Simulation summary

Hf5Zr3In2Bi2 (space group Imm2) / DFT-PBEsol / average volume per atom 22 Å3/atom
ScIn2GaAl3N7 (space group Cm) / DFT-r2SCAN / orientationally averaged effective hole mass (harmonic average) 0.918 m₀ / ΔE_mix vs. Cm ScGa3Al3N7 and Cm ScIn3Al3N7 4.129 meV/atom
Rb3Na2AuSb2 (space group R-3m), (11-20) surface plane, d_slab = 11.5 Å / MS-PBEl / CBM depth below vacuum 1.8 eV
Fe2PtNi9 (space group Cmmm) / SevenNet-l3i5 (machine-learned potential) / average volume per atom 11 Å3/atom